First-principles data

Q: What does r2SCAN give for Li₂GeWO₆ [P4/m, no. 83]?
A: The computed band gap is 2.08 eV.